SiMe3(NMe2) adsorbed on hydroxylated monoclinic HfO2(-111), with 2.3 terminal OH and 2.3 bridging OH per nm², coverage 0.76 per nm², intact by HSE06-D3//r²SCAN+rVV10 (remark: not checked against measurements) → E$_{ad}$ (negative values indicate attraction to the surface) -1.32 eV
ZnEt2 adsorbed on Si0.5Ge0.5(100)-(2×1), with one Cl on each dimer atom, 0.82 intact molecules per nm² by HSE06-D3//r²SCAN+rVV10 (remark: not checked against measurements; one random arrangement of the alloy; at best metastable, as a reacted form is lower in r2SCAN+rVV10) → E$_{ad}$ (negative values indicate attraction to the surface) -0.46 eV
atomic O adsorbed on hydroxylated β-Ga2O3(010), with 5.8 terminal OH and 5.8 bridging OH per nm², coverage of 0.73 nm⁻² by HSE06-D3//r²SCAN+rVV10 (remark: not checked against measurements; at best metastable, as a reacted form is lower in r2SCAN+rVV10; a bond of the surface opens) → E$_{ad}$ (negative values indicate attraction to the surface) -1.52 eV, E$_{ads}$ (vs. ½ O$_{2}$) 1.19 eV
F$_{2}$ on α-cristobalite SiO$_{2}$(101) with 4.9 single silanols per nm², 0.61 intact molecules per nm² by r²SCAN+rVV10 (remark: this method missed its lab check; at best metastable, as a reacted form is lower in r2SCAN+rVV10) → E$_{ad}$ (negative values indicate attraction to the surface) -0.20 eV
AlCl3 on freestanding 1L-MoS2, 0.72 intact molecules per nm² by HSE06-D3//r²SCAN+rVV10 (remark: not checked against measurements; counts from the monomer, though the vapour can be largely dimers) → E$_{ad}$ (negative values indicate attraction to the surface) -1.09 eV
MeNHNH2 adsorbed on hydroxylated α-Al2O3(0001), with 15.3 bridging OH per nm², 0.73 intact molecules per nm² by rev-vdW-DF2//r²SCAN+rVV10 (remark: not checked against measurements) → E$_{ad}$ (negative values indicate attraction to the surface) -0.73 eV
N$_{2}$H$_{4}$ on Mo(110) with 2.7 preadsorbed CH$_{2}$CHCH$_{2}$ per nm², surface cell area 1.12 nm² by optB88-vdW//rev-vdW-DF2 (remark: the same calculation in rev-vdW-DF2 missed its lab check on clean surfaces) → adsorption energy, with more negative values meaning stronger binding -1.13 eV, coverage-induced change in adsorption energy from the clean surface (positive if weaker) 0.58 eV
TiCl$_{4}$ adsorbed on a clean 4H-SiC (11$\bar{2}$0) slab, 0.93 intact molecules per nm² by r²SCAN+rVV10 (remark: this method missed its lab check) → E$_{ad}$ (negative values indicate attraction to the surface) -3.03 eV